Computed values

Nb3O10Sr4 (#139), double counting: following, kelvin: 600 by r2SCAN+DMFT at 600 K, paramagnetic => paramagnetic DMFT band gap 0.0 eV, m*/m_DFT from DMFT 1.25
La2ThSe5 (Pnma), temperature: 300, mass of: Se, mass: 16.0 by Boltzmann equation in r2SCAN, with Se's mass set to 16 => r2SCAN Boltzmann-transport lattice thermal conductivity κ_lat at 300 K, averaged over x, y and z, with the mass of one element artificially changed 2.70 W m⁻¹ K⁻¹, largest principal value of the r2SCAN BTE lattice thermal conductivity tensor at 300 K with the mass of one element artificially altered 3.03 W m⁻¹ K⁻¹, lattice thermal conductivity along the least conductive direction at 300 K (BTE, r2SCAN, one element's atomic mass modified) 2.28 W m⁻¹ K⁻¹, ratio of maximum to minimum directional lattice thermal conductivity at 300 K from the Boltzmann transport equation with r2SCAN and an altered atomic mass for one element 1.33, κ_lat (avg., isotopically pure, 300 K, r2SCAN-BTE, mass of one element modified) 2.71 W m⁻¹ K⁻¹, mean phonon Γ/ω at 300 K (r2SCAN BTE, atomic mass of one species altered) 2.33 %